Computed values

monoclinic Zn4La8CsGe3AsO9 (P21/m) by r²SCAN → magnetic moment per atom 0.00 μ_B/atom
Zn11Ni9Al2O22(OH)2 (C2/m) by HSE → calculated band-gap energy 3.05 eV